Calculated properties

Formula  System  Method  Remark  Initial-state part of the defect-induced Zn 2p BE shift (same atom, with vs. without the defect) [eV]  Zn 2p ΔBE, final-state part (with defect minus without, same atom) [eV]
amorphous Al2O3 film on amorphous InGaZn4O7  Zn atom (bonded to 4 O at 1.90 to 2.16 Å and 1 Zn at 2.69 Å; 4.4 Å from the defect's centre; 4.4 Å into the amorphous InGaZn4O7 from the interface) at C on O's site with added H (charge +4; spin moment 1 μB; 1.6 Å into the amorphous InGaZn4O7 from the interface) in a stack  PBEsol ΔSCF on HSE06 geometries  atoms' shifts narrowly missed their lab check; one small model of the interface; includes a wider rearrangement of the stack; a lower structure may be missing  1.22  -0.14